First-principles data

Formula	Symmetry	Case	Theory	Result
orthorhombic ordered Sn<sub>0.25</sub>Ge<sub>0.5</sub>Si<sub>0.25</sub>C	#40	-	DFT-HSE06	crystal density 5.703 g/cm3; average distance from each atom to its closest neighbor 1.940 Å; length of lattice vector a 6.532 Å; b-axis lattice constant 6.542 Å; c 9.269 Å
trigonal Ru<sub>2</sub>TaP<sub>2</sub>	#164	-	DFT-r2SCAN	crystal density 9.978 g/cm3; average distance from each atom to its closest neighbor 2.328 Å; length of lattice vector a 3.759 Å; c 6.053 Å; mean Ru-site bond distance (CN = 4) 2.297 Å
FePbTeO6	P312	-	DFT-r2SCAN	crystal density 6.690 g/cm3; average distance from each atom to its closest neighbor 1.966 Å; length of lattice vector a 5.079 Å; c 5.406 Å; mean Fe-site bond distance (CN = 6) 1.888 Å
cubic YCaNa<sub>3</sub>S<sub>4</sub>	#215	-	DFT-PBEsol	crystal density 2.254 g/cm3; average distance from each atom to its closest neighbor 2.679 Å; length of lattice vector a 6.217 Å; mean S-site bond distance (CN = 5) 2.700 Å
rhombohedral IrBO<sub>3</sub>	#167	-	DFT-PBEsol	crystal density 9.133 g/cm3; average distance from each atom to its closest neighbor 1.513 Å; length of lattice vector a 4.686 Å; mean Ir-site bond distance (CN = 6) 2.049 Å
A15 RhCr<sub>3</sub>	-	ε<sub>biax</sub> = +1% in the (001) plane	DFT-r2SCAN	crystal density 8.760 g/cm3; average distance from each atom to its closest neighbor 2.356 Å; shortest bond length from Rh to its first coordination sphere 2.565 Å; distance from Rh to its farthest first-shell neighbor 2.587 Å; (001) out-of-plane strain -0.706 %
orthorhombic ZnNiCoO<sub>4</sub>	#74	-	DFT-PBEsol	crystal density 6.162 g/cm3; average distance from each atom to its closest neighbor 1.899 Å; length of lattice vector a 5.662 Å; b-axis lattice constant 5.693 Å; c 8.260 Å; mean Ni-site bond distance (CN = 6) 1.950 Å
monoclinic HfRb<sub>2</sub>Cl<sub>4</sub>Br<sub>2</sub>	#12	-	DFT-HSE06	crystal density 3.689 g/cm3; average distance from each atom to its closest neighbor 2.742 Å; length of lattice vector a 12.97 Å; b-axis lattice constant 7.412 Å; c 7.437 Å; ∠(a, c) of the conventional cell 124.9 °
tetragonal Pb<sub>4</sub>AuPt<sub>3</sub>Sr<sub>2</sub>	#115	-	DFT-r2SCAN	crystal density 11.48 g/cm3; average distance from each atom to its closest neighbor 2.907 Å; length of lattice vector a 4.919 Å; c 10.67 Å; avg. 1NN shell distance (Pb site) 2.780 Å
orthorhombic Sn<sub>2</sub>CuCo<sub>2</sub>Ni	#71	-	DFT-PBEsol	crystal density 9.411 g/cm3; average distance from each atom to its closest neighbor 2.485 Å; length of lattice vector a 3.606 Å; b-axis lattice constant 3.777 Å; c 12.37 Å; mean Co-site bond distance (CN = 9) 2.551 Å
tetragonal AuLa<sub>5</sub>S<sub>8</sub>	#82	-	DFT-PBEsol	crystal density 6.037 g/cm3; average distance from each atom to its closest neighbor 2.812 Å; length of lattice vector a 8.506 Å; c 8.727 Å; mean Au-site bond distance (CN = 4) 2.753 Å
ErZrCo2	Fm-3m	-1.5% biaxial strain in the (110) plane	DFT-PBEsol	crystal density 9.797 g/cm3; average distance from each atom to its closest neighbor 2.717 Å; shortest bond length from Co to its first coordination sphere 2.714 Å; distance from Co to its farthest first-shell neighbor 2.780 Å; (110) out-of-plane strain 1.458 %
orthorhombic Ni<sub>2</sub>Ba<sub>3</sub>O<sub>5</sub>	#65	-	DFT-r2SCAN	crystal density 6.306 g/cm3; average distance from each atom to its closest neighbor 2.138 Å; length of lattice vector a 3.967 Å; b-axis lattice constant 21.62 Å; c 3.742 Å; avg. 1NN shell distance (Ba site) 2.709 Å
monoclinic ordered AlSe<sub>0.5</sub>S<sub>0.5</sub>	#8	-	r2SCAN+D3(BJ)	crystal density 2.826 g/cm3; average distance from each atom to its closest neighbor 2.353 Å; length of lattice vector a 10.06 Å; b-axis lattice constant 3.668 Å; c 5.480 Å; ∠(a, c) of the conventional cell 106.5 °
cubic ZnBa<sub>2</sub>SeO<sub>6</sub>	#225	-	DFT-PBEsol	crystal density 6.826 g/cm3; average distance from each atom to its closest neighbor 2.068 Å; length of lattice vector a 7.943 Å; mean Zn-site bond distance (CN = 6) 2.124 Å
orthorhombic NbInO<sub>4</sub>	#18	-	DFT-HSE06	crystal density 6.224 g/cm3; average distance from each atom to its closest neighbor 1.991 Å